Calculated properties

crystal; case; method; remark; result
thermal ALD of Ru on Ru(0001) using RuF5 and CH3CH2OH; doses: 10 Pa for 2 s then 100 Pa for 10 s, with 5 s purges; a mean-field microkinetic model on optB88-vdW//rev-vdW-DF2 (worse than guessing on published processes); "this model missed its lab check; no growth of Ru; that may be false, as this functional puts deposition too far uphill"; "net GPC (Ru, 100 °C) 0.00 atoms/nm²; net GPC (Ru, 300 °C) 0.00 atoms/nm²; net GPC (Ru, 400 °C) 0.00 atoms/nm²"
thermal ALD of RuSi on Ru/Si-terminated CsCl-type RuSi(110) from Ru(C6H6)(chd), then SiH3N(CH3)2; doses: 10 Pa for 2 s then 100 Pa for 10 s, with 5 s purges, chd: 1,3-cyclohexadiene; a mean-field microkinetic model on rev-vdW-DF2 (worse than guessing on published processes); "this model missed its lab check; growth from the precursor alone may be false; the model has no sink for the precursor's carbon, so any that stays limits growth; no growth of RuSi, with solid C favoured; that may be false, as this functional puts deposition too far uphill; not yet steady"; "net GPC (Ru, 400 °C) 0.0076 atoms/nm²; net GPC (Si, 400 °C) 0.011 atoms/nm²"